{"formula": "the reaction MoO2Br2* → MoOBr2* + O* on Mo(110) precovered with 10.7 H per nm²", "case": "1.12 nm² cell", "xc": "harmonic transition-state theory on optB88-vdW//rev-vdW-DF2", "remark": "the same calculation in rev-vdW-DF2 missed its lab check on clean surfaces' barriers; the layer rearranges into a higher form than its reference, and a lower one may exist; may be too fast, as any rise to the separated fragments isn't counted", "log10(reaction probability per collision from the gas) at 300 °C, site blocking by the layer ignored": 0.0}
{"formula": "reaction Ru(acac)3* → Ru(CH3C(O)CHC(CH2)O)(acac)2* + H* on Ru(0001) precovered with 0.6 acac per nm²", "case": "1.59 nm² cell, acac: acetylacetonate", "xc": "harmonic transition-state theory on r²SCAN+rVV10//rev-vdW-DF2", "remark": "the same calculation in rev-vdW-DF2 missed its lab check on clean surfaces' barriers; any barrier to entering the layer is left out; may be too fast, as any rise to the separated fragments isn't counted", "log10(reaction probability per collision from the gas) at 300 °C, site blocking by the layer ignored": 0.0}
{"formula": "BH3* → BH2* + H* on Rh(111) already carrying 7.0 × 10¹⁴ Cl adatoms/cm²", "case": "1.01 nm² cell", "xc": "harmonic transition-state theory on RPBE//rev-vdW-DF2", "remark": "any barrier to entering the layer is left out", "log10(reaction probability per collision from the gas) at 300 °C, site blocking by the layer ignored": 0.0}
{"formula": "reaction Ir(EtCp)(chd)* → Ir(cyclo[C(CHCH3)CHCHCHCH])(chd)* + H* on Ir(111) precovered with 5.0 O per nm²", "case": "1.61 nm² cell, chd: 1,3-cyclohexadiene", "xc": "harmonic transition-state theory on RPBE//rev-vdW-DF2", "remark": "any barrier to entering the layer is left out; may be too fast, as any rise to the separated fragments isn't counted", "log10(reaction probability per collision from the gas) at 300 °C, site blocking by the layer ignored": -16.5}
{"formula": "reaction CuCl* → Cu* + Cl* on Al-terminated θ-CuAl2(001) precovered with 4.1 CH3 per nm²", "case": "1.46 nm² cell", "xc": "harmonic transition-state theory on optB88-vdW//rev-vdW-DF2", "remark": "the same calculation in rev-vdW-DF2 missed its lab check on clean surfaces' barriers; the surface itself rearranges; no saddle, as the path falls straight to the products", "log10(reaction probability per collision from the gas) at 300 °C, site blocking by the layer ignored": 0.0}